BEEF-vdW run on HgP2 (P6_3/mmc) (remark: doubtful: it relaxed to a cell whose proportions differ from the given one's by over 8%) finished: lowest zone-centre optic mode frequency (negative when imaginary) = 13.12 cm⁻¹
r2SCAN+D3(BJ)-ATM run on Si3GeO8 (P1) (remark: doubtful: it includes the strain energy of another functional's geometry) finished: energy of mixing ΔE_mix (reference states: GeO2 and SiO2, both in space group C2) = 5.398 meV per atom
r2SCAN run on Ca2Ga3Ge (Cm) finished: electron-phonon coupling parameter = 0.693, electron mean free path (EMFP) at room temperature = 3.853 nm
PBE0+SOC run on La2HfO5 (C2/c) finished: calculated band gap = 5.59 eV
PBEsol run on AlSb (P4_2/mnm) (remark: doubtful) finished: static k value = 12.5 [experiment: AlSb (F-43m): static permittivity = 11.21 (300 K, from infrared measurement)]
LDA run on Ni2PdS4 (Cmmm) finished: DOS within ~0.2 eV of EF = 0.559 states/eV per atom
LAK run on LaPdIrGe2 (I-4m2) finished: calculated band gap = 0.00 eV
r2SCAN run on MgYGaO4 (Imma) (remark: without LO-TO splitting) finished: ω_max(Γ) = 685 cm⁻¹
SevenNet-0 (machine-learned potential) run on BaSrTa2N2S4 (I4mm) finished: atomic volume = 20.6 Å^3/atom
r2SCAN run on Al2S3 (C2/m) finished: atomic volume = 18.8 Å^3/atom
OFR2 run on RhNiP (F-43m), on the lattice of CuNiP finished: net magnetic moment μ = 0.00 μB per atom
AM05 run on BaVF6 (R-3m) finished: ΔHf = -3.41 eV per atom